compound; case; method; remark; ΔE_elec of reaction [eV]; Gibbs free energy change at 200 °C for gaseous reactants and products each at 1 bar [eV]; Gibbs free energy change at 300 °C for gaseous reactants and products each at 1 bar [eV]; Gibbs free energy change at 400 °C for gaseous reactants and products each at 1 bar [eV]
reaction Mo(CH2CHCH2)Cp(CO)2(g) + 9 H2O2(g) → Mo(s) + 10 CO2(g) + 14 H2(g); -; RPBE//rev-vdW-DF2; this method missed its lab check, putting depositions too far uphill; -24.95; -35.29; -36.90; -38.53
reaction Ru(cymene)(tmm)(g) + 38 O3(g) → Ru(s) + 14 CO2(g) + 38 O2(g) + 10 H2O(g); cymene: p-cymene, tmm: trimethylenemethane; rev-vdW-DF2; this method missed its lab check, putting depositions too far uphill; -128.65; -143.96; -147.29; -150.53
reaction Rh(EtCp)(chd)(g) + 39/4 O2(g) → Rh(s) + C6H6(g) + 7 CO2(g) + 11/2 H2O(g); chd: 1,3-cyclohexadiene; rev-vdW-DF2; this method missed its lab check, putting depositions too far uphill; -40.76; -42.31; -42.67; -43.04